CuAlSnSe4 [I-4], holes; HSE06+SOC; S (900 K, doping 1e+18 cm⁻³) 723 μV/K; S (900 K, doping 1e+19 cm⁻³) 525 μV/K; S (900 K, doping 1e+20 cm⁻³) 332 μV/K; S (900 K, doping 1e+21 cm⁻³) 164 μV/K
Bi<sub>3</sub>AsTe<sub>3</sub> [P2<sub>1</sub>/m], holes; r²SCAN+SOC (remark: The undoped crystal's own electrons and holes change the coefficient by 10 μV/K or more up to 10²⁰ per cm³ at 300 K, up to 10²¹ at 600 K and up to 10²¹ at 900 K, and the second set's often at heavier doping and lower temperature too. Those values, of which some even have their sign reversed, hang on the overlap, and on giving electrons and holes the same relaxation time. r2SCAN can close a real gap. HSE06 gives these bands no gap); S (900 K, doping 1e+18 cm⁻³) -106 μV/K; S (900 K, doping 1e+19 cm⁻³) -105 μV/K; S (900 K, doping 1e+20 cm⁻³) -93 μV/K; S (900 K, doping 1e+21 cm⁻³) 48 μV/K
TaAs [I41md], electrons; r²SCAN+SOC (remark: The undoped crystal's own electrons and holes change the coefficient by 10 μV/K or more up to 10²⁰ per cm³ at 300 K, up to 10²⁰ at 600 K and up to 10²¹ at 900 K, and the second set's often at heavier doping and lower temperature too. Those values, of which some even have their sign reversed, hang on the overlap, and on giving electrons and holes the same relaxation time. r2SCAN can close a real gap. HSE06 gives these bands no gap); S (900 K, doping 1e+18 cm⁻³) -22 μV/K; S (900 K, doping 1e+19 cm⁻³) -24 μV/K; S (900 K, doping 1e+20 cm⁻³) -47 μV/K; S (900 K, doping 1e+21 cm⁻³) -117 μV/K
ZnBeS<sub>2</sub> [I-42d], holes; HSE06+SOC; S (900 K, doping 1e+18 cm⁻³) 739 μV/K; S (900 K, doping 1e+19 cm⁻³) 541 μV/K; S (900 K, doping 1e+20 cm⁻³) 345 μV/K; S (900 K, doping 1e+21 cm⁻³) 165 μV/K
SrCa<sub>2</sub>N<sub>2</sub> [P-3m1], electron carriers; HSE06+SOC; S (900 K, doping 1e+18 cm⁻³) -536 μV/K; S (900 K, doping 1e+19 cm⁻³) -345 μV/K; S (900 K, doping 1e+20 cm⁻³) -205 μV/K; S (900 K, doping 1e+21 cm⁻³) -138 μV/K
ordered Sr<sub>0.5</sub>Ca<sub>0.5</sub>O [P4/mmm], holes; r²SCAN+SOC; S (900 K, doping 1e+18 cm⁻³) 889 μV/K; S (900 K, doping 1e+19 cm⁻³) 691 μV/K; S (900 K, doping 1e+20 cm⁻³) 493 μV/K; S (900 K, doping 1e+21 cm⁻³) 299 μV/K
Mg<sub>3</sub>Se<sub>2</sub>S [Cc], holes; r²SCAN+SOC; S (900 K, doping 1e+18 cm⁻³) 779 μV/K; S (900 K, doping 1e+19 cm⁻³) 581 μV/K; S (900 K, doping 1e+20 cm⁻³) 383 μV/K; S (900 K, doping 1e+21 cm⁻³) 191 μV/K
Ba<sub>3</sub>Ca<sub>2</sub>Si<sub>2</sub>N<sub>6</sub> [C2/c], holes; HSE06+SOC; S (900 K, doping 1e+18 cm⁻³) 733 μV/K; S (900 K, doping 1e+19 cm⁻³) 535 μV/K; S (900 K, doping 1e+20 cm⁻³) 338 μV/K; S (900 K, doping 1e+21 cm⁻³) 152 μV/K
Ca<sub>3</sub>Sn<sub>2</sub>O<sub>7</sub> [Cmc2<sub>1</sub>], electron carriers; HSE06+SOC; S (900 K, doping 1e+18 cm⁻³) -530 μV/K; S (900 K, doping 1e+19 cm⁻³) -333 μV/K; S (900 K, doping 1e+20 cm⁻³) -152 μV/K
Ca<sub>2</sub>TiO<sub>4</sub> [Fddd], electron carriers; HSE06+SOC; S (900 K, doping 1e+18 cm⁻³) -574 μV/K; S (900 K, doping 1e+19 cm⁻³) -377 μV/K; S (900 K, doping 1e+20 cm⁻³) -190 μV/K; S (900 K, doping 1e+21 cm⁻³) -59 μV/K
AlNb<sub>3</sub>(PO<sub>4</sub>)<sub>6</sub> [R3], electron carriers; HSE06+SOC (remark: The electrons are so heavy that they may hop rather than move in bands, which the calculation assumes); S (900 K, doping 1e+18 cm⁻³) -801 μV/K; S (900 K, doping 1e+19 cm⁻³) -603 μV/K; S (900 K, doping 1e+20 cm⁻³) -404 μV/K; S (900 K, doping 1e+21 cm⁻³) -206 μV/K
SiO2 [P6222], holes; r²SCAN+SOC; S (900 K, doping 1e+18 cm⁻³) 877 μV/K; S (900 K, doping 1e+19 cm⁻³) 679 μV/K; S (900 K, doping 1e+20 cm⁻³) 480 μV/K; S (900 K, doping 1e+21 cm⁻³) 281 μV/K
Mg<sub>2</sub>InSbO<sub>6</sub> [R3], electron carriers; r²SCAN+SOC; S (900 K, doping 1e+18 cm⁻³) -496 μV/K; S (900 K, doping 1e+19 cm⁻³) -301 μV/K; S (900 K, doping 1e+20 cm⁻³) -128 μV/K
SrLaAuO3 [Cmcm], electrons; HSE06+SOC; S (900 K, doping 1e+18 cm⁻³) -678 μV/K; S (900 K, doping 1e+19 cm⁻³) -479 μV/K; S (900 K, doping 1e+20 cm⁻³) -281 μV/K; S (900 K, doping 1e+21 cm⁻³) -89 μV/K
LaOSe [Cmce], electrons; r²SCAN+SOC (remark: The undoped crystal's own electrons and holes change the coefficient by 10 μV/K or more up to 10¹⁹ per cm³ at 900 K, and the second set's often at heavier doping and lower temperature too. Those values hang on the gap, and on giving electrons and holes the same relaxation time. r2SCAN usually makes a gap too narrow. HSE06 gives these bands a gap of 1.38 eV); S (900 K, doping 1e+18 cm⁻³) -321 μV/K; S (900 K, doping 1e+19 cm⁻³) -564 μV/K; S (900 K, doping 1e+20 cm⁻³) -386 μV/K; S (900 K, doping 1e+21 cm⁻³) -183 μV/K
Na<sub>2</sub>AuSb [Cmcm], electron carriers; HSE06+SOC; S (900 K, doping 1e+18 cm⁻³) -180 μV/K; S (900 K, doping 1e+19 cm⁻³) -324 μV/K; S (900 K, doping 1e+20 cm⁻³) -176 μV/K